Calculated properties

| crystal | space group | method | remark | volume [Å³/atom] |
|---|---|---|---|---|
| Si2CGe | P3m1, No. 156 | PET-OMat-S (machine-learned potential) | - | 15 |
| ordered CrIn0.5Ga0.5O3 | Pm, No. 6 | PBEsol | doubtful: the cells may differ in a second way, such as a distortion that only some of them made, so their differences needn't come from the stated change | 11 |
| In2GaAlP3Bi | Cm | OFR2 | - | 25 |
| ordered Cs0.5Na0.5LiSnS2 | Cm, No. 8 | r2SCAN | - | 28 |